Computed values

With r²SCAN+rVV10, we obtain for K4CrPu3S8 [R-3m] an effective mass of electrons of 1.60 mₑ. Calculations on MgVBO4 [Cmcm] with r²SCAN+U yield an effective mass of electrons of 8.20 mₑ. Calculations on Rb2NiRhF6 [I4/mmm] with r²SCAN+U yield an effective mass of electrons of 2.80 mₑ. With r²SCAN, we obtain for Ca2MgMoO6 [P2_1/c] an effective mass of electrons of 1.90 mₑ. With r²SCAN, we obtain for RbNbF5 [C2/c] an effective mass of electrons of 5.30 mₑ. With r²SCAN+U, we obtain for MnCr2WO8 [Cmmm] an effective mass of electrons of 1.50 mₑ. Calculations on WMo2O8 [C2/m] with r²SCAN+U+rVV10 yield an effective mass of electrons of 2.60 mₑ. With r²SCAN, we obtain for SrGa2Sb2O7 [R32] an effective mass of electrons of 0.94 mₑ. Calculations on C5H6N2O2S [P-1] with r²SCAN+rVV10 yield an effective mass of electrons of 2.60 mₑ. Calculations on CaPd3O4 [Pm-3n] with HSE06+SOC yield an effective mass of electrons of 0.50 mₑ. Calculations on Rb2NaInO3 [Cmme] with r²SCAN yield an effective mass of electrons of 0.36 mₑ. With r²SCAN, we obtain for c-indium oxide an effective mass of electrons of 0.21 mₑ. When it is measured, the electron mass is 0.3 m_e (density-of-states). With r²SCAN+U, we obtain for SrCo3O(PO4)3 [P21/m] an effective mass of electrons of 49.00 mₑ. Calculations on FrAuBr2Cl [I4/mmm] with r²SCAN+rVV10 yield an effective mass of electrons of 0.18 mₑ. Calculations on Bi2O(PO4) [C2/c] with r²SCAN yield an effective mass of electrons of 1.20 mₑ. With r²SCAN+rVV10, we obtain for CdBeBr4 [P-42c] an effective mass of electrons of 0.33 mₑ. With r²SCAN, we obtain for Na2Zn(CO3)2 [R-3] an effective mass of electrons of 0.79 mₑ. With r²SCAN, we obtain for KGaCr2O8 [C2/m] an effective mass of electrons of 3.80 mₑ. With r²SCAN, we obtain for LiMg2AlS4 [Pmn2_1] an effective mass of electrons of 0.32 mₑ. Calculations on GdScO2 [R-3m] with r²SCAN yield an effective mass of electrons of 1.20 mₑ. Calculations on gold(I) bromide [P4_2/ncm] with r²SCAN+rVV10 yield an effective mass of electrons of 0.67 mₑ. Calculations on KMn2O(HPO4)(PO4) [P21/m] with r²SCAN+U yield an effective mass of electrons of 1.90 mₑ. With r²SCAN+rVV10, we obtain for Rb2MnS2 [Ibam] an effective mass of electrons of 0.42 mₑ. With r²SCAN+rVV10, we obtain for (C6H10N2)Cl2 [P-1] an effective mass of electrons of 3.00 mₑ.